DFT results

| Compound | Space group | System | Method | Number of unpaired electrons (q = +2) | Number of unpaired electrons (q = +1) | Number of unpaired electrons (q = 0) | Number of unpaired electrons (q = -1) |
|---|---|---|---|---|---|---|---|
| α-O5V2 | Pmmn | silicon dopant on a vanadium site (Si_V) | r²SCAN+rVV10 with HSE06 band edges | 1 | 0.00 | 1 | 0.00 |